Computed values

## HBr adsorbed on bare Mo(110), coverage 0.89 per nm², intact
rev-vdW-DF2 results
remark: at best metastable, as a reacted form is lower in r2SCAN+rVV10
d_min(Br_ads-Mo_surf): 2.73 Å